Q: What does DFT-r2SCAN give for a (11$\bar{2}$0) slab of ScInAl [P$\bar{6}$m2, No. 187] (9.3 Å film)?
A: The vacuum work function is 4.1 eV.

Task: estimate the DFT-r2SCAN result for a film with its surfaces parallel to the (010) planes of Hf$_{2}$NiGeSi (about 8 Å thick (on the ordered crystal's own axes), with Pd for the outermost Ge).
Answer: vacuum work function 4.3 eV

Q: What does HISS+SOC give for a film with its surfaces parallel to the (010) planes of Zr$_{3}$Pt$_{3}$ZnAl$_{2}$ (about 12 Å thick ({10-10} on the underlying hexagonal axes), with Ni for the outermost Pt)?
A: The vacuum work function is 3.9 eV.

Task: estimate the DFT-PBEsol result for a (110) slab of FeCoGaSi [F$\bar{4}$3m, No. 216] (3.9 Å film).
Answer: vacuum work function 4.9 eV

Q: What does DFT-PBEsol give for a (110) slab of Hf$_{5}$CoZn$_{4}$ [P4/mmm, No. 123] (9.1 Å film)?
A: The vacuum work function is 4.3 eV.

Task: estimate the DFT-r2SCAN result for a (100) slab of BaMg$_{2}$AuZn [I4mm, No. 107] (9.0 Å film).
Answer: vacuum work function 3.1 eV

Task: estimate the PBEsol+SOC result for a (101) slab of CeRuAsO [P4/nmm, No. 129] (3.6 Å film).
Answer: vacuum work function 4.1 eV

Task: estimate the DFT-HSE06 result for a (10$\bar{1}$0) slab of NiAs-type NbS [P6$_{3}$/mmc, No. 194] (14.1 Å film).
Answer: vacuum work function 4.1 eV

Task: estimate the DFT-r2SCAN result for a (100) slab of CoPtNi$_{2}$ [I4/mmm, No. 139] (7.2 Å film).
Answer: vacuum work function 4.8 eV

Task: estimate the DFT-PBEsol result for a (100) film of SrCa2Zn2 (about 9 Å thick (on the ordered crystal's own axes), with Mg for the outermost Ca).
Answer: vacuum work function 3.1 eV

Q: What does DFT-r2SCAN give for a (100) slab of Nb$_{2}$Te$_{3}$ [C2/m, No. 12] (6.2 Å film)?
A: The vacuum work function is 4.7 eV.

Q: What does DFT (LDA) give for the (110) surface of TiTe [Pnma] (9.7 Å film)?
A: The vacuum work function is 4.4 eV.

Q: What does DFT (LDA) give for a film with its surfaces parallel to the (100) planes of La$_{2}$AgSn$_{2}$ (about 8 Å thick (on the ordered crystal's own axes))?
A: The vacuum work function is 3.1 eV.

Task: estimate the rev-vdW-DF2 result for a (100) slab of SrRuPF [P4/nmm, No. 129] (10.0 Å film).
Answer: vacuum work function 3.8 eV

Task: estimate the DFT-r2SCAN result for the (010) surface of Ni5Si [Pmmn] (10.9 Å film).
Answer: vacuum work function 4.4 eV

Q: What does DFT-HSE06 give for a film with its surfaces parallel to the (10$\bar{1}$1) planes of AgCu$_{2}$Sn$_{4}$ (about 7 Å thick (on the ordered crystal's own axes), with In for the outermost Sn)?
A: The vacuum work function is 3.9 eV.

Task: estimate the DFT-r2SCAN result for a (10$\bar{1}$0) slab of Mg$_{3}$Pt$_{2}$PdGa$_{3}$ [P$\bar{6}$2m, No. 189] (12.0 Å film).
Answer: vacuum work function 4.0 eV

Q: What does DFT-PBEsol give for a film with its surfaces parallel to the (001) planes of ScZnIn$_{2}$ (about 7 Å thick ({0001} on the underlying hexagonal axes))?
A: The vacuum work function is 4.0 eV.

Task: estimate the r²SCAN+SOC result for a (110) slab of Ta$_{6}$Ru$_{5}$Rh [C2/m, No. 12] (8.1 Å film).
Answer: vacuum work function 4.2 eV

Task: estimate the DFT (LDA) result for the (11-20) surface of LaAl2Ge2 [P-3m1] (6.4 Å film).
Answer: vacuum work function 3.9 eV

Q: What does DFT-PBEsol give for a film with its surfaces parallel to the (11$\bar{2}$0) planes of PdAuCuSn$_{2}$ (about 9 Å thick (on the ordered crystal's own axes), with Sb for the outermost Sn)?
A: The vacuum work function is 4.6 eV.

Q: What does DFT-PBEsol give for a (100) slab of AuSn$_{5}$Sb$_{4}$ [I4/mmm, No. 139] (6.4 Å film)?
A: The vacuum work function is 4.5 eV.

Q: What does DFT-r2SCAN give for a (10$\bar{1}$0) slab of Ti$_{3}$ZnN [P6$_{3}$/mmc, No. 194] (19.6 Å film)?
A: The vacuum work function is 4.4 eV.

Q: What does DFT (LDA) give for a (001) slab of FeAuSb$_{4}$ [P2$_{1}$/c, No. 14] (12.9 Å film)?
A: The vacuum work function is 4.4 eV.